Computed values

Q: What does GGA-PBE give for a neutral Cd-on-Zn antisite (site 4 of 4) in CdZn2Se3 in P3m1 (48-atom cell)?
A: The calculated max. energy gap near E_F is 0.725 eV and the calculated occupied-unoccupied gap is 0.725 eV.

Task: estimate the GGA-PBEsol result for the (010) facet of monoclinic HfO2 (7.7 Å thick).
Answer: surface energy 2.74 J/m^2